First-principles data

the Cu-decorated Σ9 (114)[11̄0] symmetric tilt grain boundary in bcc Mo (occupying Mo lattice sites, 4.75 solutes per nm²) was studied in LAK + Landauer transport (remark: the same calculation in r2SCAN missed its lab check on pure metals' clean boundaries; may not be converged), where its ΔRA relative to the clean boundary equals 0.139 fΩ m², its specific resistance equals 1.10 fΩ m², its average electron reflection coefficient equals 56.5 % and its conductance per area from the Landauer formula equals 0.5150 ×10¹⁵ S/m². gaseous Al(MeCp)Me (name: methyl(methylcyclopentadienyl)aluminium) was studied in ωB97M-V//ωB97X-D3(BJ) (remark: not checked against measurements), where its vertical IE equals 5.90 eV, its ionization energy (adiabatic) equals 4.81 eV, its EA (vertical) equals 0.29 eV, its EA (adiabatic, to the rearranged anion) equals 1.09 eV and its vertical photodetachment energy of the anion in its rearranged form equals 2.04 eV.